Computed values

## stepped Au(100) surface with a single Zn adatom at a close-packed step
r²SCAN+rVV10 results
remark: this method missed its lab check on barriers; a lower route may have been missed
hopping barrier for interlayer transport down the step, measured from the upper-edge site: 0.810 eV